When the Σ59 (7-13)[11-2] symmetric tilt grain boundary in diamond-cubic Si is calculated with r²SCAN (remark: not checked against measurements), the work of separation per unit area is 2.56 J m-2.

We ran RPBE on the Σ77 (8-23)[11-2] symmetric tilt grain boundary in bcc W (remark: not checked against measurements) and found that its work of separation per unit area is 4.53 J m-2.

We ran GGA-PBEsol on the Σ93 (825)[11-2] symmetric tilt grain boundary in fcc Cu (remark: not checked against measurements) and found that its work of separation per unit area is 3.05 J m-2.

We ran GGA-PBEsol on a junction of two bcc Mo(001) electrodes separated by Cl at 6.7 atoms per nm² (stack given from the bottom upwards, close-packed rows aligned) (remark: the same calculation in r2SCAN missed its lab check; an idealized interface; the parted faces rebuild) and found that its separation energy per unit area at the weakest plane is 2.30 J m-2.

We ran GGA-PBEsol on the fcc Al(111)/O (3.2 atoms/nm²)/fcc Al(111) interface (layers listed bottom to top, parallel close-packed rows, the two electrodes aligned) (remark: the same calculation in r2SCAN missed its lab check; an idealized interface) and found that its separation energy per unit area at the weakest plane is 1.57 J m-2.

When the Σ17(530)[001] symmetric tilt grain boundary of fcc rhodium is calculated with r²SCAN (remark: not checked against measurements), the work of separation per unit area is 3.95 J m-2.

When the (20-27)[1-210] symmetric tilt grain boundary in hcp Ru is calculated with GGA-PBEsol (remark: not checked against measurements; a lower structure may exist; the work of separation may be too high; may not be converged; the cut leaves faces that lie above the crystal's plain ones), the work of separation per unit area is 5.67 J m-2.

We ran r²SCAN on the Σ9 (221)[1-10] symmetric tilt grain boundary in rock-salt MgO (remark: not checked against measurements) and found that its work of separation per unit area is 2.72 J m-2.

When Σ3 [1-10]((331)/(5 5 11)) asymmetric tilt GB of fcc Ir is calculated with GGA-PBEsol (remark: not checked against measurements), the work of separation per unit area is 5.54 J m-2.

We ran r²SCAN on the Σ51 [1-10] symmetrical tilt boundary on the (551) plane in f.c.c. gold (remark: not checked against measurements; a lower structure may exist; the work of separation may be too high; may not be converged) and found that its work of separation per unit area is 1.68 J m-2.

We ran RPBE on the (32-52) twin boundary in hcp Zr (remark: not checked against measurements; a lower structure may exist; the work of separation may be too high; may not be converged; may depend on the cell's size) and found that its work of separation per unit area is 2.65 J m-2.

When the Σ17 STGB with boundary plane (334) and tilt axis [1-10] in cubic rock-salt TiN is calculated with r²SCAN (remark: not checked against measurements), the work of separation per unit area is 3.88 J m-2.

We ran r²SCAN on the Nb grain boundary (bcc, Σ17, symmetric tilt, plane (530), axis [001]) (remark: not checked against measurements; may depend on the cell's size) and found that its work of separation per unit area is 3.67 J m-2.

We ran GGA-PBEsol on the Σ5 (210)[001] symmetric tilt grain boundary in CsCl-type IrAl (remark: not checked against measurements) and found that its work of separation per unit area is 3.73 J m-2.

When the Σ9 (111)/(-1-15)[1-10] asymmetric tilt grain boundary in fluorite NiSi2 is calculated with RPBE (remark: not checked against measurements; a lower structure may exist), the work of separation per unit area is 1.62 J m-2.

When the (10-12) TB in WC-type TaN is calculated with GGA-PBEsol (remark: not checked against measurements), the work of separation per unit area is 5.58 J m-2.

When the Σ5 (430)_1/(100)_2 ATGB (rotation axis [001]) in FCC Ag is calculated with r²SCAN (remark: not checked against measurements; the cut leaves faces that lie above the crystal's plain ones), the work of separation per unit area is 1.66 J m-2.